{"compound": "monoclinic AgCuGa2Se2Te2", "space_group": "#5", "method": "r²SCAN+rVV10 and r²SCAN", "remark": "signs depend on the cell's orientation", "piezo coefficient d14 [pC/N]": 0.0, "piezo coefficient d16 [pC/N]": 1.8, "piezo coefficient d21 [pC/N]": -1.2, "piezo coefficient d22 [pC/N]": 0.4, "piezo coefficient d23 [pC/N]": 0.7, "piezo coefficient d25 [pC/N]": 1.0}